First-principles data

PBEsol gives Hf₂Ni in I4/mcm, tetragonal a density of states within about 0.2 eV of the Fermi level of 0.976 states/eV per atom, a Drude plasma energy (mean over directions) of 2.316 eV, a Drude plasma energy (in the basal plane) of 2.265 eV, a Drude plasma energy (along c) of 2.414 eV, a resistivity times mean free path, ρλ (mean over directions) of 19.89 10⁻¹⁶ Ω m² and a resistivity times mean free path, ρλ (in the basal plane) of 20.18 10⁻¹⁶ Ω m².
rev-vdW-DF2 gives Ti3CN2 in I4/mmm a density of states within about 0.2 eV of the Fermi level of 0.358 states/eV per atom.
PBE gives RuTaAl2 in I4/mmm a density of states within about 0.2 eV of the Fermi level of 0.939 states/eV per atom and a mean Fermi velocity of 4.186 10⁵ m/s.
PBEsol predicts that WSiN2 in P3m1 has a density of states within about 0.2 eV of the Fermi level of 0.089 states/eV per atom, a shear modulus (Hill average) of 124.2 GPa, a Young's modulus (Hill average) of 327.2 GPa, an elastic constant C11 of 447.0 GPa, an elastic constant C12 of 285.2 GPa and an elastic constant C13 of 169.5 GPa.
SCAN gives AlBNSb in R3m, rhombohedral a density of states within about 0.2 eV of the Fermi level of 0.124 states/eV per atom.
PBE gives TaIrNiAl in P4mm, tetragonal a density of states within about 0.2 eV of the Fermi level of 0.548 states/eV per atom and a mean Fermi velocity of 4.917 10⁵ m/s.
PBEsol gives IrO₂ in P4₂/mnm, tetragonal a density of states within about 0.2 eV of the Fermi level of 0.468 states/eV per atom, a Drude plasma energy (mean over directions) of 3.955 eV, a Drude plasma energy (in the basal plane) of 4.268 eV, a Drude plasma energy (along c) of 3.240 eV, a resistivity times mean free path, ρλ (mean over directions) of 11.82 10⁻¹⁶ Ω m² and a resistivity times mean free path, ρλ (in the basal plane) of 10.58 10⁻¹⁶ Ω m².
r2SCAN+rVV10 predicts that NaAlSi in P4/nmm, tetragonal (pressure: 6 GPa) has a density of states within about 0.2 eV of the Fermi level of 0.088 states/eV per atom.
WC+SOC gives GeO2 in Fm-3m (remark: doubtful) a density of states within about 0.2 eV of the Fermi level of 0.028 states/eV per atom.
revPBE predicts that Ti₃W₃Al₂ in R32, rhombohedral has a density of states within about 0.2 eV of the Fermi level of 1.109 states/eV per atom.
LDA gives shandite-type Ni₃Pb₂Se₂ a density of states within about 0.2 eV of the Fermi level of 0.611 states/eV per atom.
PBE gives Zr₂NbCN₂ in P-3m1, trigonal (cell parameters taken from Zr₂VCN₂) a density of states within about 0.2 eV of the Fermi level of 0.293 states/eV per atom.
WC gives PdB in Pnma, orthorhombic (cell parameters taken from CoB) a density of states within about 0.2 eV of the Fermi level of 0.218 states/eV per atom.
PBEsol predicts that tetragonal LaC₂ (+2% (001) biaxial strain, out-of-plane dimension fixed) has a density of states within about 0.2 eV of the Fermi level of 0.347 states/eV per atom, a mean Fermi velocity of 7.172 10⁵ m/s, a Drude plasma energy (mean over directions) of 5.647 eV, a Drude plasma energy (in the basal plane) of 5.145 eV, a Drude plasma energy (along c) of 6.535 eV and a resistivity times mean free path, ρλ (mean over directions) of 12.42 10⁻¹⁶ Ω m².
PBE predicts that B2 MgAg in Pm-3m, cubic (pressure: 15 GPa) has a density of states within about 0.2 eV of the Fermi level of 0.258 states/eV per atom, a mean Fermi velocity of 13.18 10⁵ m/s, a Drude plasma energy (mean over directions) of 8.944 eV and a resistivity times mean free path, ρλ (mean over directions) of 8.482 10⁻¹⁶ Ω m².
r²SCAN predicts that rock-salt TaC has a density of states within about 0.2 eV of the Fermi level of 0.304 states/eV per atom and a mean Fermi velocity of 9.961 10⁵ m/s.